First-principles data

DFT (LDA) predicts that a (10-10) film of zinc oxide (about 11 Å thick, with Cd for the outermost Zn) has an ionization potential of 5.5 eV.
rev-vdW-DF2 gives a sheet of 3R-MoSe2 (R3m) (3 layers) (remark: doubtful) an ionization potential of 5.0 eV.
DFT-r2SCAN predicts that the (100) surface of SnSiO4 (I-4) (7.9 Å film) has an ionization potential of 8.8 eV.
DFT-PBE predicts that a Pt2Zr2GeSi(11-20) slab (R3m) (8.7 Å film) has an ionization potential of 3.9 eV.
HSE06@PBE gives an alumina(11-20) slab (R3m) (6.0 Å film) an ionization potential of 8.1 eV.
DFT-PBEsol gives a SiSn(11-20) slab (P3m1) (4.2 Å film, hydrogen-capped) an ionization potential of 5.0 eV.
PBEsol+D3(BJ) gives a zinc silicon nitride(11-20) slab (P3m1) (7.6 Å film) an ionization potential of 5.2 eV.
DFT-HSE06 gives a sheet of lead iodide an ionization potential of 6.9 eV.
DFT-PBE gives the (11-20) surface of LiScS2 (R-3m) (5.5 Å film) an ionization potential of 4.9 eV.
PBEsol+D3(BJ) gives the (11-20) surface of In2AsSb (P3m1) (9.0 Å film) an ionization potential of 4.9 eV.
WC predicts that a TlCsClI(110) slab (P4mm) (6.8 Å film) has an ionization potential of 5.0 eV.
DFT-PBEsol predicts that a (010) film of SnBaS2 (about 12 Å thick, with Pb for the outermost Ba) has an ionization potential of 4.9 eV.
DFT-r2SCAN predicts that the (010) surface of sinoite (disilicon dinitride oxide) (5.5 Å film) has an ionization potential of 6.6 eV.
PBEsol+D3(BJ) predicts that the (111) surface of antifluorite Li2Se (Fm-3m) (3.4 Å film) has an ionization potential of 4.3 eV.
DFT-PBEsol predicts that a sodium bismuth sulfide(010) slab (Fdd2) (11.6 Å film) has an ionization potential of 4.9 eV.
HSE06@PBE predicts that a Zn2SSe(11-20) slab (R3m) (7.8 Å film) has an ionization potential of 6.6 eV.